DFT results

r²SCAN gives orthorhombic As<sub>4</sub>PdSr<sub>3</sub> (Immm) (+2.4% biaxial strain in the (001) plane, other dimensions held) a lowest optical phonon frequency at Γ (imaginary shown as negative) of 51.26 cm⁻¹.